DFT results

DFT-r2SCAN predicts that W in Im-3m (in tension along [111], other stresses relaxed) has a min. W-W distance at max. stress (neighbors defined at zero strain) of 2.69 Å and a maximum W-W distance at maximum stress among pairs that are neighbors at zero strain of 3.43 Å.